Computed values

r²SCAN with half a core hole gives an O atom (neighbours Ga at 1.82 Å (which has 4 O), Ga at 1.86 Å (4 O), In at 2.06 Å (6 O)) in InGaZnO4 (amorphous) (pristine, quenched model 3, 1 eV broadening, energies calibrated against the measured ZnO peak) (remark: such values missed their lab check; a learned potential made the glass) an onset of the O K-edge absorption (where the cross-section reaches 0.25 Mb) of 532.55 eV, a centroid of the O K-edge absorption (over 528 to 548 eV) of 539.48 eV, a peak energy of the O K-edge absorption (1st of 3 peaks) of 534.8 eV, a peak energy of the O K-edge absorption (2nd of 3 peaks) of 539.6 eV and a peak energy of the O K-edge absorption (3rd of 3 peaks) of 545.7 eV.